Calculations on trigonal Ta3Nb5N8 (#156) with PET-OMat-S (machine-learned potential) yield a volume of 11 Å³/atom.

Calculations on hexagonal Al2SeS (#187) with PBE+D3(BJ) yield a volume of 23 Å³/atom.

Calculations on orthorhombic Ca2Sc2O5 (#46) with PW91 yield a theoretical smallest direct gap of 3.646 eV.

With HSE06, we obtain for a 2D form of MoS2 (molybdenum(IV) sulfide) (uniaxially strained by +0.75% along a shortest lattice vector) a theoretical band gap of 2.3 eV.

With PBE+D4, we obtain for triclinic Zn4Te2SSe (#1) an electron effective mass of 0.11 m_e.

Calculations on monoclinic WMoGe2Si2 (#12) (under biaxial strain of +0.75% in the (010) plane) with PET-OMAD-S (machine-learned potential) yield a volume of 14 Å³/atom.

With PBE, we obtain for triclinic Na4SnO4 (sodium orthostannate) (#2) (-2% uniaxial deformation along [001]) a lattice constant a of 5.981 Å, a lattice constant b of 5.993 Å, a lattice constant c of 8.791 Å, a density of 3.280 g/cm³, a mean distance to the nearest neighbour of 2.150 Å and a shortest distance from O to its first shell of neighbours of 1.968 Å.

Calculations on HgCrO3 (P4/mbm) with PBE+U yield a largest spin moment on one atom of 2.650 μB.